Formula	Symmetry	Case	Functional	Average DOS within approximately ±0.2 eV of the Fermi level [states/eV per atom]
Sc6Sn2Si	P-62m	-	r2SCAN	1.154
Sc$_4$RhGa$_3$	P4/mmm	(110) facet, 4.7 Å film	HSE06	0.752
RuRh$_2$Pt	I4/mmm	(100) facet, 5.7 Å film	LDA	1.385
Ti$_3$In$_3$Al$_2$	-	(10$\bar{1}$0)-oriented film, about 13 Å thick (on the ordered crystal's own axes)	r2SCAN	0.639
La5PAs4	Immm	(010) surface, 9.1 Å film	vdW-DF3-opt1	0.049
Cu2GeTe3	Imm2	(010) surface, 12.6 Å film	LDA	0.211
Nb2Ni	I4/mcm	(100) surface, 9.2 Å film	HSE06	0.829
ScIr$_2$Ga$_4$	R$\bar{3}$m	(0001) facet, 6.9 Å film	HSE06	0.479